Computed values

We ran r2SCAN+rVV10 on 2L-ScHCl and found that its ideal work of separation is 0.24 J m-2, its tangential stiffness is 11.8 GPa/nm and its interlayer distance between facing atomic planes is 3.059 Å. We ran r2SCAN+rVV10 with HSE06 band edges on P-3m1 AgScSe2(0001) on I4/mmm Ba2ZrS4(110) and found that its valence band offset E_v(film) − E_v(substrate) is 1.55 eV and its conduction band offset E_c(film) − E_c(substrate) is 1.53 eV. We ran HSE06+SOC on the InAs1−xPx (x = 0.875)/InP interface, pseudomorphic on InP(001) and found that its conduction band offset E_c(second layer) − E_c(first layer) is 0.058 eV, its valence band offset E_v(first layer) − E_v(second layer) is 0.092 eV, its theoretical band gap E_g of the first layer is 1.234 eV and its theoretical band gap E_g of the second layer is 1.384 eV. In experiments on Zn on ZnSe, the Schottky barrier for electrons is 0.85 eV ((001) face, laterally homogeneous contact). We ran r2SCAN with HSE06 band edges on Zn on ZnSe(001) (remark: this method failed a lab check: a barrier's change between two contacts on one III–V crystal; this method failed a lab check: a barrier's change between two nitrides or other such compounds on Si or Ge) and found that its φ_Bn is 0.64 eV and its φ_Bp is 1.65 eV.